[LAK on r2SCAN geometries] amorphous InGaZnO4 generated with a cooling rate of 270 K/ps, Zn atom (bonded to 4 O; 3.80 Å from the defect) at an O vacancy holding one H (charge -1; as H on metal; the missing O was bonded to 2 In and 1 Ga; nearest metals Zn at 1.7 Å, In at 2.0 Å, In at 2.5 Å, Zn at 3.0 Å and Ga at 3.5 Å) (remark: such values missed their lab check; a learned potential made the glass; it may ionize in a larger cell; metals trap two of the electrons, and in HSE06 such forms are almost never as stable as charge +1): electric quadrupole interaction constant C_Q(⁶⁷Zn) = -13.1 MHz